Simulation summary

- SiO2(101) (α-cristobalite, 4.9 single silanols/nm²), band of the antisymmetric N-C stretch of CH3 bonded to N (mixed with the rock of CH3 bonded to N; the higher in wavenumber of 2 such; 2 modes per cell) at the reacting site after the step O-Mo(NMe2)3* → O-MoH(NMe2)2* + MeN=CH2 (earlier: Mo(NMe2)4 binds at O-H and loses NMe2 as HNMe2), A_cell = 1.6 nm²: rev-vdW-DF2 (remark: such values missed their lab check in r2SCAN+rVV10; the product may have lower forms) intensity-weighted mean harmonic frequency 1149 cm⁻¹